DFT results

TiMoAl₄ (I4̄m2), neutral vacancy on the Mo sublattice, supercell of 48 atoms / DFT (r2SCAN) (remark: doubtful: the cells may differ in a second way, such as a distortion that only some of them made, so their differences needn't come from the stated change) / displacement d_max of the most displaced host atom 0.134 Å
YMnPt₆ (P4/mmm), neutral H at an interstitial site, supercell of 32 atoms / DFT (PBEsol) / displacement d_max of the most displaced host atom 0.135 Å
LiBaInCl₆ (P312), neutral O at an interstitial site, supercell of 27 atoms / hybrid DFT (HSE06) / displacement d_max of the most displaced host atom 0.839 Å
ZrBi (P213), neutral Zr interstitial, 32-atom cell / DFT (r2SCAN) / displacement d_max of the most displaced host atom 0.592 Å
SnSi3 (C2/m), neutral Sn interstitial, 32-atom cell / DFT (r2SCAN) / displacement d_max of the most displaced host atom 1.479 Å
SnGe₉Si₂ (P4̄m2), neutral F at an interstitial site, supercell of 48 atoms / DFT (r2SCAN) / displacement d_max of the most displaced host atom 0.061 Å
Rh₃Cu₅ (R3̄m), neutral N at an interstitial site, supercell of 32 atoms / DFT (r2SCAN) / displacement d_max of the most displaced host atom 0.132 Å
LaMnSbO₆ (P312), neutral Sb self-interstitial, supercell of 27 atoms / DFT (PBEsol) / displacement d_max of the most displaced host atom 2.131 Å
InAl5P6 (C222), neutral P interstitial, 24-atom cell / DFT (r2SCAN) / displacement d_max of the most displaced host atom 0.668 Å
Rb₂PdF₂Cl₂ (Cmmm), neutral Pd self-interstitial, supercell of 28 atoms / DFT (r2SCAN) / displacement d_max of the most displaced host atom 0.221 Å
HfPt₆Cu (P4/mmm), neutral H at an interstitial site, supercell of 32 atoms / DFT (r2SCAN) / displacement d_max of the most displaced host atom 0.083 Å
In₅N₂PAs₂ (Imm2), neutral vacancy on the In sublattice (next to 3 N), supercell of 30 atoms / DFT (r2SCAN) / displacement d_max of the most displaced host atom 0.481 Å
MnPd3 (P63/mmc), neutral He interstitial, 24-atom cell / DFT (r2SCAN) / displacement d_max of the most displaced host atom 0.344 Å
La₃CdAlS₇ (P6₃), neutral Al self-interstitial, supercell of 24 atoms / DFT (r2SCAN) / displacement d_max of the most displaced host atom 2.034 Å
In₉SnBi₂ (P4/mmm), neutral Sn-on-Bi antisite, supercell of 24 atoms / DFT (r2SCAN) (remark: doubtful: the cells may differ in a second way, such as a distortion that only some of them made, so their differences needn't come from the stated change) / displacement d_max of the most displaced host atom 0.513 Å
Hf3Zr3TiN8 (R-3m), neutral C interstitial, 60-atom cell / DFT (r2SCAN) / displacement d_max of the most displaced host atom 1.055 Å
IrIn2 (Fm-3m), neutral Ir interstitial, 24-atom cell / DFT (r2SCAN) / displacement d_max of the most displaced host atom 0.075 Å
Zr₅Sb₃S (P3̄1m), neutral vacancy on the Zr sublattice (17-fold site), supercell of 54 atoms / DFT (r2SCAN) / displacement d_max of the most displaced host atom 0.123 Å
SrCa2WN4 (Pmn21), neutral N vacancy (site 1 of 3), 32-atom cell / DFT (r2SCAN) / displacement d_max of the most displaced host atom 0.357 Å
InHBr (C2/m), neutral In self-interstitial, supercell of 36 atoms / DFT (PBEsol) / displacement d_max of the most displaced host atom 1.334 Å
CsRbHgSn (Amm2), neutral Hg interstitial, 32-atom cell / DFT (r2SCAN) / displacement d_max of the most displaced host atom 1.445 Å
YPd₂Si (P6₃/mmc), neutral Pd self-interstitial, supercell of 32 atoms / DFT (r2SCAN) / displacement d_max of the most displaced host atom 0.268 Å
SnPtSSe₃ (P3m1), neutral H at an interstitial site, supercell of 24 atoms / r²SCAN+D3(BJ) / displacement d_max of the most displaced host atom 0.146 Å
TiNbMo₂Al₁₂ (I4/mmm), neutral N at an interstitial site, supercell of 32 atoms / DFT (r2SCAN) / displacement d_max of the most displaced host atom 0.078 Å